DFT-r2SCAN predicts that CrMnFe (space group P3m1) has a quadrupole coupling size (Mn) of 4.99 MHz, a highest NQR line (Mn) of 1.50 MHz, a field gradient Vzz (Fe) of -0.29 ×10²¹ V/m² and a field gradient's asymmetry (Fe) of 0.00.
DFT-r2SCAN gives La3Mg3PtAu2 (space group P-62m) a width of hyperbolic range of 0.00 eV and a mean interband ε2 from 800 to 2500 nm of 35.
DFT-r2SCAN gives PtTi3N2 (space group P6_3/mmc) a shear modulus of 115 GPa, a Young's modulus of 298 GPa, a Poisson ratio of 0.30, a density of 8.72 g/cm³, a hydrostatic bulk modulus of 245 GPa and a universal anisotropy index of 0.03.
DFT-r2SCAN gives NbNiGe2 (space group P4/nmm) a volume of 14.8 Å³/atom.
DFT-HSE06 gives C14H24Cl2N4O10 (space group P-1) a calculated band gap of 5.23 eV.
r²SCAN+rVV10 predicts that C8H8O2 (space group P-1) has an elastic constant (C44) of 21.5 GPa, an elastic constant (C55) of 8.2 GPa, an elastic constant (C66) of 7.7 GPa, an elastic constant (C14) of 0.4 GPa, an elastic constant (C15) of 1.5 GPa and an elastic constant (C16) of 1.1 GPa.
DFT-r2SCAN predicts that Ba4Ag3Zn (space group Pmm2) has a mean Bader basin volume (Ba) of 34.6 Å³, a mean Bader basin volume (Ag) of 38.7 Å³ and a mean Bader basin volume (Zn) of 35.9 Å³.
r²SCAN + SOC predicts that LiB5O7(OH)2 (space group P21/c) has a valence spin splitting of 0.00 meV, a valence spin splitting coefficient α of 0.00 eV Å, a conduction spin splitting of 0.00 meV and a conduction spin splitting coefficient α of 0.00 eV Å.